Computed values

Crystal & Symmetry & Theory & Minimum optical phonon frequency ω$_{min}$ at the Γ point (imaginary modes negative) [1/cm] \\
\hline
Al$_{6}$GaAs$_{7}$ & I$\bar{4}$m2, no. 119 & PET-OMat-S+D3(BJ) (machine-learned potential) & 51.91 \\
PtNi$_{2}$Pd$_{2}$Si$_{3}$ & Pm, no. 6 & PET-OMat-S (machine-learned potential) & 72.49 \\